Ag₂ZnSiTe₄ (I-4) by PET-OMat-S (machine-learned potential) -> C44 21.88 GPa, Poisson's ratio (Voigt–Reuss–Hill average) 0.330, speed of sound (longitudinal, polycrystalline) 3.356 km/s, transverse sound velocity vt of the polycrystalline aggregate 1.691 km/s, Debye temperature from elastic constants 180.2 K
Ag₇Ni₂Sn₂Sb (P-3m1), external pressure of 12 GPa by PET-OMat-S (machine-learned potential) -> atomic volume 16.3 Å³ per atom